DFT results

In2PAs in Cm, neutral As-on-P antisite (site 1 of 2), 32-atom cell / DFT-HSE06 / calculated widest gap near the Fermi level 0.803 eV / calculated gap between filled and empty levels 0.803 eV
monoclinic As2Se3 in P21/c / HSE06+D3(BJ) / calculated widest gap near the Fermi level 2.050 eV / calculated gap between filled and empty levels 2.050 eV [measured: optical gap = 2.0 eV (monoclinic, single crystal, 10 K, direct-transition fit to absorption edge)]
triclinic selenium disulfide in #1, I on the S site (site 1 of 4), 6.25% I-doped / LC-ωPBE / calculated widest gap near the Fermi level 6.695 eV / calculated gap between filled and empty levels 6.695 eV / net spin moment of the cell 1 μB / largest spin moment on one atom 0.384 μB
tetragonal Cd4ZnTe5 in #82, Sb on the Te site (next to 3 Cd and 1 Zn), sublattice concentration 1/15 / DFT-r2SCAN / calculated widest gap near the Fermi level 1.136 eV / calculated gap between filled and empty levels 0.000 eV [measured: Cd0.8Zn0.2Te (alloy, F-43m): optical gap = 1.57 eV (300 K, transmission cut-on energy, optical transmission)]
tetragonal HfZr3O8 in #121, neutral Li interstitial defect, cell size N_atoms = 24 / mBJ / calculated widest gap near the Fermi level 4.218 eV / calculated gap between filled and empty levels 0.459 eV
chalcopyrite AgInSe2 in I-42d, As substituting for Se, 1 in 20 / DFT-HSE06 (remark: doubtful) / calculated widest gap near the Fermi level 0.548 eV / calculated gap between filled and empty levels 0.548 eV / net spin moment of the cell 1 μB [measured: undoped AgInSe2 (chalcopyrite, I-42d): band gap = 1.2 eV (298 K)]
RbCaCl3 in R3c, neutral Rb-on-Ca antisite, 40-atom cell / DD-PBE0 / calculated widest gap near the Fermi level 6.822 eV / net spin moment of the cell 1 μB / largest spin moment on one atom 0.115 μB
Ca2SnO4 in Pbam, Rh substituting for Ca, 1 in 8 / vdW-DF-cx / calculated widest gap near the Fermi level 0.563 eV / calculated gap between filled and empty levels 0.356 eV [measured: undoped Ca2SnO4 (Pbam): band gap = 5.05 eV]